formula & system & method & remark & result \\
\hline
breaking of the Si-C bond in a cluster model of SiC or SiCO, Si(OH)$_3$-CH$_2$SiH$_3$, through acid hydrolysis with H$_3$O⁺ in water & 2 more waters included explicitly, 1 mol dm⁻³ etchant, proceeds dissociatively & PBE0-D3(BJ)/SMD//B3LYP-D4 & this method missed its lab check; the change with temperature is unreliable; probably too high, as the hydronium must stay beside the bond & per-bond log10 TST rate (rate in s⁻¹) for 1 M etchant at T = 80 °C -9.5; per-bond log10 TST rate (rate in s⁻¹) for 1 M etchant at T = 160 °C -6.9 \\
Si–Cl cleavage reaction of SiCl$_2$(OH)-Cl with HF$_2$⁻ in water & associative attack at 1 molar etchant, with 3 more water molecules included explicitly & ωB97M-V/C-PCM//B3LYP-D4 & this method missed its lab check; the change with temperature is unreliable & per-bond log10 TST rate (rate in s⁻¹) for 1 M etchant at T = 80 °C 7.2 \\
aqueous cleavage of the Si-N bond of Si(NH2)2-NH in the ring Si(NH2)2NH(SiH2NH) (a cluster model of silicon nitride) by water & +3 explicit H2O, pure H2O, associative & DLPNO-CCSD(T)/CBS//B3LYP-D4 plus ωB97M-V/SMD solvation & this method missed its lab check; the change with temperature is unreliable; ωB97M-V's Si-N barriers are far below those from measured etch rates & log10 k (Eyring, per bond, k in s⁻¹, 80 °C, pure water) -0.8; log10 k (Eyring, per bond, k in s⁻¹, 160 °C, pure water) 0.2 \\
the aqueous cleavage of the Si-Si bond of Si(SiH3)2(OH)-SiH3 (a cluster model of silicon) by OH⁻ & 1 further explicit water, etchant at 1 mol/L, associative path & LC-ωPBE-D3(BJ)/SMD//B3LYP-D4 & this method missed its lab check; the change with temperature is unreliable; with so few waters the separated reactants lie too high, so the etchant seems too reactive & per-bond log10 TST rate (rate in s⁻¹) for 1 M etchant at T = 80 °C 3.8 \\
wet-chemical oxidation of the Ge–Ge bond in the germanium model GeF$_3$-GeH$_3$ with aqueous H$_2$O$_2$ as the oxidant & 1 M etchant, +3 explicit H2O, multi-step oxidation & ωB97M-V/C-PCM//B3LYP-D4 & this method missed its lab check; the change with temperature is unreliable; B3LYP-D4 and ωB97M-V disagree, so the saddle may be misplaced; ωB97M-V's barriers for Ge and SiGe are far above those from measured etch rates & per-bond log10 TST rate (rate in s⁻¹) for 1 M etchant at T = 80 °C -0.8 \\
rupture of the Si–O bond in the Si(OH)$_2$-O moiety of the Si(OH)$_2$O(SiH$_2$O) ring (a cluster mimicking strained SiO$_2$) by HF in aqueous medium & associative attack at 1 molar etchant, with 3 more water molecules included explicitly & PBE0-D3(BJ)/SMD//B3LYP-D4 & this method missed its lab check; the change with temperature is unreliable & per-bond log10 TST rate (rate in s⁻¹) for 1 M etchant at T = 80 °C 6.8 \\
Si–Ge bond cleavage in Si(GeH$_3$)$_2$F-GeH$_3$ (a cluster model of SiGe) by F⁻ in aqueous solution & associative attack at 1 molar etchant, with 3 more water molecules included explicitly & PBE0-D3(BJ)/SMD//B3LYP-D4 & this method missed its lab check; the change with temperature is unreliable; ωB97M-V's barriers for Ge and SiGe are far above those from measured etch rates & per-bond log10 TST rate (rate in s⁻¹) for 1 M etchant at T = 80 °C 1.9 \\
aqueous cleavage of the Ge-N bond of Ge(OH)3-NHGeH3 (a cluster model of germanium oxynitride) by HF with H3O⁺ & with 3 extra water molecules treated explicitly, 1 mol L⁻¹ preassembled etchant, via an associative pathway & PBE0-D3(BJ)/SMD//B3LYP-D4 & this method missed its lab check; the change with temperature is unreliable & decadic logarithm of the Eyring–Polanyi rate per bond in s⁻¹ at 80 °C with the pre-formed etchant complex at 1 mol dm⁻³ 4.8 \\
OH⁻-induced rupture of the Si–C bond of Si(OH)$_3$-CH$_2$SiH$_3$ (a molecular model of SiC or SiCO) in aqueous media & associative attack at 1 molar etchant, with 4 more water molecules included explicitly & PBE0-D3(BJ)/SMD//B3LYP-D4 & this method missed its lab check; the change with temperature is unreliable; B3LYP-D4 and ωB97M-V disagree, so the saddle may be misplaced & per-bond log10 TST rate (rate in s⁻¹) for 1 M etchant at T = 80 °C -3.3 \\
the aqueous cleavage of the Si-O bond of Si(OSiH3)(OH)2-OSiH3 (a cluster model of SiO2) by HF & 3 further explicit waters, etchant at 1 mol/L, associative path & PBE0-D3(BJ)/SMD//B3LYP-D4 & this method missed its lab check; the change with temperature is unreliable & per-bond log10 TST rate (rate in s⁻¹) for 1 M etchant at T = 80 °C 2.7 \\
In–Sb bond oxidation in In(OH)$_2$(H$_2$O)-SbH$_2$ (InSb cluster model) by aqueous H$_2$O$_2$ & 1 M etchant, +3 explicit H2O, multi-step oxidation & ωB97M-V/C-PCM//B3LYP-D4 & this method missed its lab check; the change with temperature is unreliable; probably too high, as this functional overestimates saddles with a long O-O bond; the metal has fewer neighbors than in many solids, so may react far more easily than its film; the metal may hold too few waters; ωB97M-V's barriers on metals are below measured ones & per-bond log10 TST rate (rate in s⁻¹) for 1 M etchant at T = 80 °C -5.2 \\
H$_3$PO$_4$-promoted aqueous-phase hydrolysis of the Si-O linkage in the SiF$_3$-OSi(OH)$_3$ cluster representing SiO$_2$ & associative attack at 1 molar etchant, with 3 more water molecules included explicitly & PBE0-D3(BJ)/SMD//B3LYP-D4 & this method missed its lab check; the change with temperature is unreliable & per-bond log10 TST rate (rate in s⁻¹) for 1 M etchant at T = 80 °C 4.6; per-bond log10 TST rate (rate in s⁻¹) for 1 M etchant at T = 160 °C 4.0 \\